Task: estimate the DFT-HSE06 result for Co<sub>2</sub>PtNi<sub>3</sub> [Amm2].
Answer: calculated electronic band gap 0.00 eV

Task: estimate the DFT-r2SCAN result for Sc4PdZnGa2 [R-3m].
Answer: calculated electronic band gap 0.00 eV

Q: What does PBEsol+DMFT give for the (0001) IrCo surface [R-3m] (8.3-Å-thick slab)?
A: The calculated electronic band gap is 0.00 eV.

Q: What does DFT-r2SCAN give for the (11-20) Ta<sub>3</sub>VN<sub>4</sub> surface [P-6m2] (7.2-Å-thick slab) (remark: doubtful)?
A: The calculated electronic band gap is 0.00 eV.